Computed values

Compound & Symmetry & Case & Theory & Remark & Result \\
\hline
zinc-blende gallium(III) antimonide & No. 216 & substitutional vanadium impurity at the Ga site, in its lowest form at each charge & DFT-r2SCAN & not checked against measurements & relaxation volume of the defect with charge 0 2.7 Å3; slope of the defect formation energy versus biaxial strain in the (001) plane (tensile positive) for charge state 0 -10 meV/%; formation energy change per unit tensile strain under [110] uniaxial stress, defect charge 0 -5 meV/% \\
WC & P-6m2 & Rh on C's site & optB86b-vdW on r2SCAN geometries & not checked against measurements & defect formation energy of dissolved Rh, carbon chemical potential from diamond, Rh from its bulk 7.41 eV \\
cadmium(II) telluride (CdTe) & No. 216 & in shear on (110) along [001], other stresses relaxed & RPBE & - & shear stress (true) at 31.5% applied shear strain 1.03 GPa \\
α-aluminium oxide & - & substitutional Cl impurity at the O site, charge +1, C2 symmetry & DFT-r2SCAN & - & mean Cl–Al distance (defect Cl to 2 Al neighbours) 2.125 Å; net μ$_{spin}$ 0 μB \\
elementary step SiH$_3$CH$_3$* → SiH$_2$CH$_3$* + H* on Mo$_3$Si(110) (Si termination) with CO pre-adsorbed at 3.0 per nm² & - & 1.35 nm² cell & optB88-vdW//rev-vdW-DF2 & not checked against measurements & ΔE$_{rxn}$ (species adsorbed separately) 0.03 eV \\
hydroxylated α-cristobalite SiO$_2$(101) (single silanols, 4.9 OH/nm²) & - & band of the O-H stretch of weakly hydrogen-bonded OH bonded to Si (one mode per cell) at the reacting site before the step O-Ru(C5H5)* + H2O → O-Ru(OH)* + CpH (earlier: RuCp2 binds at O-H and loses Cp as CpH), 1.6 nm² cell & r2SCAN+rVV10 & not checked against measurements & IR intensity per cell from the dynamic dipole normal to the surface 5.4 km/mol \\
periclase (magnesia) & - & defect pair of a substitutional B impurity at the Mg site and a substitutional Ga impurity at the Mg site, charge 0, atom: B with 2 O at 1.38 Å and 1 Ga at 1.91 Å, part of the defect & r2SCAN ΔSCF & such values missed their lab check, which had only other elements & B 1s core-level shift with respect to B_Mg in the +1 charge state -2.82 eV; initial-state contribution to the B 1s core-level shift relative to substitutional B on the Mg site in charge state +1 -2.06 eV; final-state contribution to the B 1s core-level shift relative to B on the Mg site in charge state +1 -0.76 eV \\
Al$_2$O$_3$/4H-SiC(0001) & - & Al atom (bonded to 2 O at 1.78 to 1.84 Å, 1 C at 2.00 Å and 1 Al at 2.49 Å; 2.0 Å from the defect's centre; 1.1 Å into the amorphous Al2O3 from the interface at the C face (000-1) of 4H-SiC) at an O vacancy (charge -2; 1.8 Å into the amorphous Al2O3 from the interface at the C face (000-1) of 4H-SiC) in a stack & r2SCAN ΔSCF on HSE06 geometries & atoms' shifts narrowly missed their lab check; one small model of the interface; the frozen core made Al's shifts 12% off in test molecules & Al 2p BE shift vs. the same atom without the defect -2.49 eV \\
amorphous InGaZnO$_4$ quenched at 3 K/ps & - & O atom (neighbours Ga at 1.95 Å (which has 4 O), Ga at 2.00 Å (4 O), In at 2.07 Å (4 O), Zn at 2.11 Å (5 O); 2.44 Å from the defect) at an O vacancy (charge +2; the missing O was bonded to 2 In, 1 Ga and 1 Zn; nearest metals Zn at 2.0 Å, In at 2.4 Å, Ga at 2.6 Å, In at 2.8 Å and Zn at 3.2 Å), 1 eV broadening, energy scale calibrated to ZnO's measured peak & r2SCAN with half a core hole & not checked against measurements; a learned potential made the glass & cross section at the 1st of 4 maxima in the O K-edge NEXAFS spectrum 0.69 Mb; X-ray absorption cross-section σ at the 2nd of 4 O K-edge peaks 1.18 Mb; O K-edge XAS peak height (absolute cross section, 3rd of 4 peaks) 1.01 Mb; cross section at the 4th of 4 maxima in the O K-edge XANES 0.66 Mb \\
gaseous PdCl2 & - & name: palladium dichloride & G0W0@ωB97X-D3(BJ)//ωB97X-D3(BJ) & not checked against measurements & electron binding energy of occupied level 7, numbered downward from the highest with degenerate levels taken together 12.0 eV; electron binding energy of occupied level 8, numbered downward from the highest with degenerate levels taken together 12.2 eV; electron binding energy of occupied level 9, numbered downward from the highest with degenerate levels taken together 12.3 eV; electron binding energy of occupied level 10, numbered downward from the highest with degenerate levels taken together 12.5 eV; electron binding energy of occupied level 11, numbered downward from the highest with degenerate levels taken together 12.6 eV; electron binding energy of occupied level 12, numbered downward from the highest with degenerate levels taken together 13.0 eV \\
amorphous 3:2:1 indium-gallium-zinc oxide & - & O atom (bonded to 3 In and 1 Zn; 3.78 Å from the defect) at interstitial H (charge +1; as a hydroxyl; nearest metals In at 2.5 Å, Zn at 2.5 Å, Zn at 2.8 Å, In at 2.9 Å and In at 3.0 Å) & DFT-r2SCAN & such values missed their lab check; a learned potential made the glass & NQCC C_Q for ¹⁷O 2.81 MHz; η (EFG) 0.32 \\
substitutional Ta on the Ti site in amorphous Ru$_{50}$Ti$_{50}$ & - & mean over sites & DFT-r2SCAN & not checked against measurements; a learned potential made the glass; only 1 site gave a value & E$_f$ of the substitutional defect relative to bulk Ta and bulk Ti 0.45 eV \\